Computed values

Crystal  Symmetry  Case  Theory  Remark  Result
baddeleyite-type hafnia  -  W$_\text{Hf}$–Y$_\text{Hf}$, charge -1, spin 1, about C1 symmetry, nucleus: O with 1 W at 1.99 Å, 1 Hf at 2.03 Å and 1 Y at 2.29 Å, 1.99 Å from the atom with the most spin  PBEsol on HSE06 geometries  -  a$_{iso}$(¹⁷O) 1.24 MHz; anisotropic ¹⁷O hyperfine coupling constant b (A∥ = a + 2b) -2.53 MHz; ¹⁷O C$_Q$ -2.46 MHz; ∫(ρ↑ − ρ↓) dV over the atom's Voronoi cell 0.070 electrons
α-aluminum oxide  -  C$_\text{Al}$–Ca$_\text{Al}$, charge -1, spin 1/2, about C1 symmetry, nucleus: O with 1 C at 1.43 Å and 3 Al at 1.91 to 2.11 Å, 1.43 Å from the atom with the most spin  r2SCAN on HSE06 geometries  in a test radical the isotropic part was over 25% off the all-electron value  a$_{iso}$(¹⁷O) -43.2 MHz; anisotropic ¹⁷O hyperfine coupling constant b (A∥ = a + 2b) -10.4 MHz
monoclinic ZrO2  P21/c  Ta on Zr's site next to Y on Zr's site, charge -1, spin 1/2, about C1 symmetry, nucleus: O with 1 Ta at 2.03 Å and 2 Zr at 2.09 to 2.15 Å, 2.03 Å from the atom with the most spin  r2SCAN on HSE06 geometries  in a test radical the isotropic part was over 25% off the all-electron value  a$_{iso}$(¹⁷O) 0.68 MHz; anisotropic ¹⁷O hyperfine coupling constant b (A∥ = a + 2b) -2.27 MHz